crystal & symmetry & functional & remark & heat of formation [eV/atom] \\
\hline
GeHf$_2$Ni$_2$Si$_3$ & Pm, No. 6 & GGA-PBE & - & -0.38 \\
Li2VBiO6 & R3 & GGA-PBE & doubtful: it includes the strain energy of another functional's geometry & -1.70 \\
V2Si3C3Sn2 & P3m1 & rev-vdW-DF2 & - & 0.47 \\
ordered Al$_{0.5}$Ga$_{1.5}$O$_3$ & Cm, No. 8 & MACE-MPA-0 (machine-learned potential) & - & -2.29 \\
C$_2$NbSi & P3m1, No. 156 & PET-OMat-S (machine-learned potential) & - & 0.09 \\
Br$_6$Cs$_3$Er & Fm-3m, No. 225 & GGA-PBEsol & - & -1.89 \\
ordered Sc$_{0.6}$In$_{0.4}$N & I4/mmm, No. 139 & DFT-LDA & - & -1.35 \\
Co3PdSi8 & C2/m & DFT-LDA & doubtful: it includes the strain energy of another functional's geometry & -0.55 \\
Br$_3$Cl$_3$Cs$_2$Ge$_2$ & Cm, No. 8 & PET-OMAD-S (machine-learned potential) & - & -1.32 \\
Cd4SSeTe2 & R3m & PET-OMat-S+D3(BJ) (machine-learned potential) & - & -0.45 \\
CN$_2$Ti$_3$ & C2/m, No. 12 & PET-OMat-S (machine-learned potential) & - & -1.51 \\
PtS$_4$Ti & P2/m, No. 10 & DFT-LDA & - & -1.01 \\